Crystal & System & Theory & Remark & Harmonic band position averaged over modes with intensities as weights [1/cm] \\
\hline
α-cristobalite SiO$_2$(101) surface with 4.9 single silanol groups per nm² & band of the Hf-O stretch of OH bonded to Hf (mixed with the bend of OH bonded to Hf; the 3rd highest in wavenumber of 3 such; 2 modes per cell) at the reacting site before the step Hf-O-H* + ZnEt2 → Hf-O-ZnEt* + C2H6 (earlier: HfCl4 binds at O-H and loses Cl as HCl, then H2O replaces the grafted group's Cl with OH, releasing HCl (three times)), 1.6 nm² cell & rev-vdW-DF2 & such values missed their lab check in r2SCAN+rVV10 & 531 \\